formula	symmetry	method	bulk modulus K [GPa]
Pt$_{2}$VGe	No. 51	DFT (r2SCAN)	182
Ca3Ni2Sn3	Cmcm	DFT (r2SCAN)	60
Hf$_{2}$TiRu	No. 123	DFT (r2SCAN)	138
ordered SnSe$_{0.8}$S$_{0.2}$	No. 12	r2SCAN+rVV10	56
MnCu5	C2/m	DFT (r2SCAN)	145
Ni$_{8}$Pd	No. 139	DFT (r2SCAN)	214
Sn$_{4}$SI$_{6}$	No. 12	r2SCAN+rVV10	20
Ce$_{2}$PdS$_{4}$	No. 43	DFT (r2SCAN)	70